When Pb₂Hg₄Se₃S₃ (#1) (+2% biaxial strain in the (001) plane) is calculated with DFT-PBEsol, the minimum optical phonon frequency ω_min at the Γ point (imaginary modes negative) is 16.75 1/cm, the average ε∞ is 9.548 and the directionally averaged long-wavelength refractive index is 3.090. We ran SevenNet-0 (machine-learned potential) on RbInO₂ (#166) (remark: without LO-TO splitting) and found that its maximum zone-center phonon frequency (no LO-TO splitting) is 434 1/cm. We ran WC on Zr₂Ti₂PbGa (#107) (remark: doubtful: it includes the strain energy of another functional's geometry) and found that its formation energy is -0.34 eV/atom. When MgHg₄STe₄ (#44) (-3% uniaxial strain along [001], other dimensions held) is calculated with DFT-PBEsol, the E_strain is 4.489 meV atom⁻¹ and the uniaxial normal stress (compression negative) is -1.515 GPa. We ran DFT-PBEsol on Ag10PtAu (Fmmm) (+3% biaxial strain in the (100) plane, other dimensions held) (remark: without LO-TO splitting) and found that its maximum zone-center phonon frequency (no LO-TO splitting) is 162 1/cm. When MoNi₆Zn (#123) is calculated with r2SCAN+rVV10 (remark: doubtful: the average over energy may be far from the value at the Fermi level itself, and can even change the other way), the near-Fermi-level density of states (DOS, window half-width ≈ 0.2 eV) is 0.373 states/eV per atom. When nitrate of soda (#59) is calculated with DFT-HSE06, the computed band gap is 4.78 eV. We ran DFT-PBEsol on Mn₆GaSn₂Si₃ (#65) (at 8 GPa) and found that its minimum optical phonon frequency ω_min at the Γ point (imaginary modes negative) is 55.71 1/cm. When LiSrZrAu (F-43m) is calculated with DFT-r2SCAN, the near-Fermi-level density of states (DOS, window half-width ≈ 0.2 eV) is 0.772 states/eV per atom and the average vF is 2.668 10⁵ m/s. We ran DFT-PBEsol on Cd₂Zn₆S₅Se₃ (#156) and found that its V/N is 21.7 Å³ per atom. We ran DFT-PBEsol on B2 CoGa (Pm-3m) (-1% uniaxial strain along [001]) (remark: doubtful: the average over energy may be far from the value at the Fermi level itself, and can even change the other way) and found that its near-Fermi-level density of states (DOS, window half-width ≈ 0.2 eV) is 0.692 states/eV per atom and its average vF is 2.677 10⁵ m/s. We ran DFT-PBEsol on Ba₃As₂P₄N₈O₆ (#2) (-2.4% uniaxial strain along [001]) (remark: without LO-TO splitting) and found that its maximum zone-center phonon frequency (no LO-TO splitting) is 1150 1/cm.